Q: What does RPBE on r²SCAN geometries give for one impact of a neutral 50 eV Ar atom on reconstructed F-terminated a-SiO$_2$ surface (normal incidence at 0 K, aimed 0.1 Å off the highest Si, the path missing an F 0.8 Å above the top by 0.89 Å and an Si 0.4 Å below the top by 0.10 Å, when the force on the projectile is largest) (remark: not checked against measurements; one trajectory, not a mean; a learned potential made the glass)?
A: The potential energy relative to the slab at rest and the projectile at infinity is 16.12 eV.

Q: What does PBEsol on r²SCAN geometries give for one impact of a neutral 25 eV H atom on reconstructed F-terminated a-Al$_2$O$_3$ surface (normal incidence, aim point 0.1 Å from the highest-lying Al, line–atom distances 0.84 Å (F, 1.3 Å above top) and 0.10 Å (Al, at top), 0 K slab, at the peak of the force on the projectile) (remark: not checked against measurements; one trajectory, not a mean; a learned potential made the glass)?
A: The potential energy relative to the slab at rest and the projectile at infinity is 21.00 eV.

Task: estimate the r²SCAN+rVV10 on r²SCAN geometries result for one impact of a neutral 50 eV Ar atom on Si(100)-2×1 fully covered by F-Si-Si-F dimers (normal incidence aimed 1.28 Å from F and 1.26 Å from Si, the first 1.5 Å above the top and the second at the top, slab at 0 K, at F$_{max}$ on the projectile) (remark: not checked against measurements; one trajectory, not a mean).
Answer: potential energy relative to the slab at rest and the projectile at infinity 19.45 eV

Q: What does r²SCAN+rVV10 on r²SCAN geometries give for one impact of a neutral 5 eV Cl atom on fluorinated monoclinic HfO2(-111), with 18.3 F per nm² (incident along the normal, aimed at a point 0.1 Å from the highest Hf atom, on a line that passes 0.54 Å from F 1.8 Å above the top and 0.10 Å from Hf at the top, slab at 0 K, at the moment of the greatest force on the projectile) (remark: not checked against measurements; one trajectory, not a mean)?
A: The potential energy relative to the slab at rest and the projectile at infinity is 2.00 eV.